Computed values

DFT-r2SCAN predicts that Sn4AgCu3Sr2 (space group P-4m2, No. 115) has an elastic stiffness constant C11 of 99.9 GPa, an elastic stiffness constant C12 of 39.3 GPa, an elastic stiffness constant C13 of 51.3 GPa, an elastic stiffness constant C33 of 102 GPa and an elastic stiffness constant C66 of 27.5 GPa.
r2SCAN+U+rVV10 predicts that AuNiRb2Br6 (space group I4/mmm, No. 139) has a splitting between the top valence band and the next same-spin band of 0.47 eV.
DFT-r2SCAN gives Rh6Y2BC (space group Fm-3m, No. 225) an elastic stiffness constant C11 of 352 GPa, an elastic stiffness constant C12 of 130 GPa and an elastic stiffness constant C44 of 68.3 GPa.
DFT-r2SCAN predicts that Sn3AgTi5 (space group P63/mcm, No. 193) has a magnetisation μ0M of 0.15 T and a spin polarization at EF of 2 %.
r2SCAN+SOC gives RbPO3 (space group P21/c, No. 14) a VB spin splitting of 0.00 meV, a valence-band linear Rashba/Dresselhaus spin-splitting coefficient of 0.00 eV Å, a conduction-band spin splitting of 0.00 meV and a spin-splitting strength α in the conduction band of 0.00 eV Å.
DFT-r2SCAN gives Pd2Mg10La (space group Fmmm, No. 69) a Vzz(La) of 5.74 ×10²¹ V/m², a quadrupole asymmetry parameter for lanthanum of 0.65, a size of the La NMR quadrupolar coupling CQ of 28.6 MHz, a position of the highest-frequency peak in the lanthanum NQR spectrum of 5.86 MHz, a Vzz(Pd) of -8.10 ×10²¹ V/m² and a quadrupole asymmetry parameter for palladium of 0.60.
DFT-r2SCAN predicts that CoTaB (space group Pmmn, No. 59) has a total magnetic moment per atom of 0.00 μB/atom.
DFT-r2SCAN gives NbSrBa2O6 (space group C2/m, No. 12) a number of 5p electrons per barium atom in filled states of 5.9, a normalized first moment of the occupied Ba 5p projected density of states about EF of -10.59 eV, a number of 4d electrons per niobium atom in filled states of 2.5, a normalized first moment of the occupied Nb 4d projected density of states about EF of -2.98 eV, a number of 2p electrons per oxygen atom in filled states of 5.1 and a normalized first moment of the occupied O 2p projected density of states about EF of -1.48 eV.
DFT-r2SCAN gives Nb2GdK3O8 (space group P-3m1, No. 164) a total magnetic moment per atom of 0.50 μB/atom.
r2SCAN+U gives MnCu3O6 (space group P21/c, No. 14) a total magnetic moment per atom of 0.20 μB/atom.
DFT-r2SCAN predicts that V2Mn3Al3 (space group Immm) has a cell volume per atom of 13.8 Å³/atom.
DFT-r2SCAN gives InV4C2S (space group P-6m2, No. 187) a hydrostatic bulk modulus of 177 GPa.
r2SCAN+U predicts that URb3Cl7 (space group Cm, No. 8) has a magnetisation μ0M of 0.061 T.
DFT-r2SCAN gives Rh6Hf2B (space group Fm-3m, No. 225) a real permittivity ε′ at 633 nm of 10 and a dielectric loss factor ε″ at 633 nm wavelength of 21.
r2SCAN+rVV10 gives ordered Sr0.75Ca0.25Br2 (space group R-3m, No. 166) a number of 4p electrons per bromine atom in filled states of 5.8 and a centre of gravity of the occupied Br 4p states with respect to the top of the valence band of -1.26 eV.
DFT-r2SCAN predicts that Zn4Mg4Ba3 (space group Immm, No. 71) has an average QTAIM atomic volume of Ba of 30.7 Å³, an average QTAIM atomic volume of Mg of 13.4 Å³ and an average QTAIM atomic volume of Zn of 41.5 Å³.